Simulation summary

Crystal  Symmetry  Case  Functional  Remark  Result
wolframite-type gallium tantalate  -  rhodium dopant on a tantalum site, 1-in-4 replacement  PBEsol  -  substitution energy 8.78 eV
Co2HfSi2  I4/mmm  iridium dopant on a hafnium site, 1-in-5 replacement  PBEsol  -  substitution energy 3.45 eV
Ba2SrAlO  P4/mmm  -  r2SCAN  -  C33 65.21 GPa; C44 25.57 GPa; ν_H 0.255; v_L (polycrystal) 3.878 km/s; polycrystalline shear wave velocity 2.223 km/s; Debye temperature (elastic) 233.8 K
YPt2In  -  thin (010)-oriented layer, slab thickness of about 9 Å, indexed in the ordered cell, In atoms nearest the surface replaced with Ga  PBEsol  -  theoretical energy gap 0.00 eV
epsilon-indium sulphide  -  ruthenium dopant on an indium site, 1-in-12 replacement  r2SCAN  -  total magnetic moment per cell 1.001 Bohr magnetons; largest atomic spin magnetic moment 0.711 Bohr magnetons
BaSrCa2Sb2O (100) surface  I4mm  12.0 Å slab  MS0  doubtful: it includes the strain energy of another functional's geometry  E_surf 0.93 J m⁻²
USb  Pm-3m  (110) surface, 7.8 Å film  PBEsol+SOC  -  magnetic moment per atom 1.33 μB per atom
SrMnGe  P4/nmm  -  EV93  -  magnetic moment per atom 0.75 μB per atom
Ti10ON  P-1  -  r2SCAN  -  atomic volume 15.0 A^3/atom
CrNbCN  P4/mmm  phosphorus dopant on a nitrogen site, 1-in-8 replacement  PET-OMat-S (machine-learned potential)  -  substitution energy 1.71 eV
Ge2Si  P2/m  -  r2SCAN  -  E_f 0.01 eV atom⁻¹
Fe2CoPt3  P4/mmm  -  HSE06  -  near-Fermi-level density of states (DOS, window half-width ≈ 0.4 eV) 0.411 states/eV per atom; spin polarization around the Fermi energy -50.18 %; largest atomic spin magnetic moment 3.539 Bohr magnetons